Calculated properties

When Ca6Se4S (space group C2) is calculated with MACE-MPA-0+D3(BJ) (machine-learned potential), the bulk modulus B is 46 GPa.
When Na2HPS4 (space group P1) is calculated with DFT-r2SCAN, the bulk modulus B is 13 GPa.
We ran SevenNet-l3i5 (machine-learned potential) on KB2SbO6 (space group R-3) and found that its bulk modulus B is 56 GPa.
When ScGa2AlN4 (space group I-4) is calculated with MACE-MPA-0 (machine-learned potential), the bulk modulus B is 159 GPa.
When TaNb3N4 (space group Cm) is calculated with PET-OMAD-S (machine-learned potential), the bulk modulus B is 300 GPa.
When Zn2LaInSi (space group I4mm) is calculated with PET-OMat-S (machine-learned potential), the bulk modulus B is 67 GPa.
We ran DFT-PBEsol on Mg2AgPtSb2 (space group P-4m2) and found that its bulk modulus B is 82 GPa.
We ran PET-OMAD-S (machine-learned potential) on In2HfZn3 (space group P4/mmm) and found that its bulk modulus B is 74 GPa.